YRhNpO6 in #163; r²SCAN+U; calculated energy band gap: 1.69 eV
ordered Ba2Ge0.5Si0.5 in #166; HSE06; calculated energy band gap: 0.37 eV
Sc8GeAs5 in #82; r²SCAN; calculated energy band gap: 0.00 eV
BiAsSe3 in #11; HSE06; calculated energy band gap: 0.74 eV